amorphous oxide of Ga and Zn in the atomic ratio 2:1, O atom (bonded to 2 Ga and 1 Zn; 2.47 Å from the defect) at an O vacancy holding one H (charge -1; as H on metal; the missing O was bonded to 3 Ga; nearest metals Ga at 1.7 Å, Ga at 1.8 Å, Ga at 2.2 Å, Zn at 2.9 Å and Ga at 3.1 Å) by HSE06 on r²SCAN geometries (remark: such values missed their lab check; a learned potential made the glass; metals trap two of the electrons) → C_Q(¹⁷O) 5.06 MHz
MoP (space group P-6m2), free-standing 1.12 nm thick (10-10) film, 8 atomic layers, unlike faces with the top one P-terminated, with 9.7 O atoms/nm² adsorbed in an ordered layer on the top face by PBEsol on rescaled r²SCAN geometries (remark: this method missed its lab check on elements' work functions) → average work function of the top and bottom surfaces 5.55 eV
gas-phase reaction Ta(NH<sub>2</sub>)<sub>2</sub>F<sub>3</sub> + NH<sub>3</sub> → Ta(NH<sub>2</sub>)<sub>3</sub>F<sub>2</sub> + HF by CCSD(T)//ωB97X-D3(BJ) (remark: the same calculation in ωB97M-V missed its lab check on transition metals' reaction enthalpies) → enthalpy change from reactants to products at 298 K 83.6 kJ mol⁻¹
hydrogen interstitial close to the amorphous La<sub>2</sub>O<sub>3</sub>/amorphous SiO<sub>2</sub> interface, within amorphous SiO<sub>2</sub>, 4.2 Å off interface 1, attached to 1 O in charge state q = +1, to 1 Si in charge state q = -1 by HSE06 (remark: one site in one model; a metastable level; its depth differs with its charge; this method missed its lab check; includes rebonding) → mass-weighted displacement ΔQ between charge states 0 and -1 10.9 amu^½ Å
sublimation 1/2 Al2(C12H26N2O2)2(Me)2(s) → AlC13H29N2O2(g) (C12H26N2O2 has SMILES CN(C)CCN(CC(C)(C)[O-])CC(C)(C)[O-]), crystalline molecular solid, P21/c symmetry, primitive-cell Z = 2 by PBE0-D4//rev-vdW-DF2 (remark: the same calculation in rev-vdW-DF2 missed its lab check on differences between like compounds) → E<sub>sub</sub> (no ZPE or thermal corrections) 142.8 kJ mol⁻¹, ΔH<sub>subl</sub> at 298 K (est., static energy less 2RT) 137.8 kJ mol⁻¹
the gas-phase reaction AlMe2Et → AlHMe2 + C2H4 by transition-state theory on ωB97M(2)//PBE0-D3(BJ) (remark: not checked against measurements) → log10(k∞/s⁻¹) at 300 °C -0.5, log10(k∞/s⁻¹) at 400 °C 1.5
amorphous In-Ga-Zn-O (In:Ga:Zn = 1:3:2), In atom (with a share of the trapped electrons; neighbours O at 2.13, 2.16, 2.20 and 2.43 Å; nearest metal Zn at 2.80 Å; 2.62 Å from the defect) at interstitial H (charge -1; as a hydroxyl; nearest metals Zn at 2.3 Å, Zn at 2.4 Å, Ga at 2.6 Å, In at 2.6 Å and In at 3.0 Å) by LAK ΔSCF on r²SCAN geometries (remark: not checked against measurements; a learned potential made the glass; metals trap two of the electrons, and in HSE06 such forms are almost never as stable as charge +1; without the cell's charged background, about 0.2 eV higher per unit of positive charge) → In 3d BE shift vs. mean In BE of the defect-free film -0.38 eV
titanium disilicide (TiSi<sub>2</sub>) (space group Cmcm), Hf-on-Ti substitution by r2SCAN → QTAIM atomic charge q(Hf) 1.35 e, magnetic moment on the Hf atom 0 Bohr magnetons, defect relaxation volume 6.1 Å³, shortest hafnium-silicon distance 2.63 Å, shortest hafnium-titanium distance 3.31 Å
AlH2(iPr-amd) adsorbed on Al-terminated Ni2Al3(10-11), iPr-amd: N,N'-diisopropylacetamidinate by rev-vdW-DF2 → minimum Al(ads)-Al(surf) bond distance 2.90 Å, d(C_ads–Al_surf), shortest 2.08 Å, d(N_ads–Al_surf), shortest 2.04 Å, d(H_ads–Al_surf), shortest 1.76 Å, Al–C bond distance in the adsorbate 2.44 Å, r<sub>max</sub>(C–C), adsorbate-internal bonds 1.53 Å
cyclo[CH(SiI<sub>3</sub>)CHCHCHCH]* → cyclo[CH(SiI<sub>2</sub>)CHCHCHCH]* + I* step on ZrSi<sub>2</sub>(021) (Si termination, axes c < a < b) by RPBE//rev-vdW-DF2 → energy barrier for the surface reaction from the adsorbed initial state 0.62 eV, apparent activation barrier, referenced to the gas-phase reactant 0.67 eV
polar Pca2_1 HfO<sub>2</sub>(111) slab between the (0001) faces of two ruthenium electrodes shorted together, 6 cation planes thick, hcp Ru strained to fit the film, abrupt single-domain model, polarization counted from cubic fluorite, polarized from bottom to top, with one O vacancy just under cation plane 3 from the bottom (by its place in the cubic fluorite), on a site that is threefold in the bulk, one per 45 Å², neutral cell, planes counted from the interface that the polarization points away from by r²SCAN+rVV10 (remark: not checked against measurements) → layer-resolved density of states at E<sub>F</sub> for cation layer 1 0.13 per eV per cation, layer-resolved density of states at E<sub>F</sub> for cation layer 2 0.26 per eV per cation, layer-resolved density of states at E<sub>F</sub> for cation layer 3 0.32 per eV per cation, layer-resolved density of states at E<sub>F</sub> for cation layer 4 0.027 per eV per cation, layer-resolved density of states at E<sub>F</sub> for cation layer 5 0.0078 per eV per cation, layer-resolved density of states at E<sub>F</sub> for cation layer 6 0.14 per eV per cation
zinc-blende GaAs (space group F-43m), B on Ga's site next to a vacancy of Ga, charge 0, spin 3/2, about Cs symmetry, nucleus: As with 4 Ga at 2.45 to 2.47 Å, 8.35 Å from the atom with the most spin by PBEsol on HSE06 geometries (remark: the ground state is unsure; not a gapped ground state in this method; rough, as it's sensitive to the k-mesh) → ⁷⁵As nuclear quadrupole coupling constant 18.0 MHz
zirconium silicate (ZrSiO<sub>4</sub>) (space group I4<sub>1</sub>/amd), complex of the H interstitial and a La-on-Zr substitution, charge 0, C1 symmetry, atom: the defect's H, with 1 O as neighbours by r2SCAN → on-site force constant along the stiffest axis (all other atoms fixed) 37.2 eV/Å², self-force constant along the middle principal axis with the rest of the lattice frozen 5.34 eV/Å², on-site IFC (softest axis, other atoms fixed) 1.84 eV/Å², ΔZPE (H − D, harmonic approximation) 90 meV
self-trapped holes (a peroxide at charge +2) in amorphous In-Ga-Zn oxide (In:Ga:Zn = 2:3:1), on atoms within a few Å of an O site at the valence band maximum, originally bonded to Ga at 1.86 Å, Zn at 1.88 Å and In at 2.06 Å, Fermi level at the CBM, relative to the perfect film by r2SCAN (remark: a learned potential made the glass; not checked against measurements, and a related check on crystals missed; one site in one model; the holes would rather be in the valence band) → E<sub>f</sub> (q = +2) 3.17 eV
zinc-blende indium phosphide, Pd-on-In substitution, net magnetization 3 μB (q = 0), 2 μB (q = -1) by DD-r²SCAN (remark: the spin is unsure; from an extrapolated curve; such barriers missed their lab check, and real ones can be far lower) → E<sub>b</sub>,n (classical, CC diagram, q = 0 before capture) 0.47 eV
SiHCH<sub>3</sub> surface species on NiSi(010) with Ni and Si in the outermost layer (axis lengths b < a < c) by rev-vdW-DF2 (remark: some starts fell apart, so it may be short-lived) → minimum Si(ads)-Si(surf) bond distance 2.31 Å, d(Si_ads–Ni_surf), shortest 2.53 Å, d(H_ads–Ni_surf), shortest 1.68 Å, C–H bond distance in the adsorbate 1.10 Å, C–Si bond distance in the adsorbate 1.88 Å, Si–H bond distance in the adsorbate 1.61 Å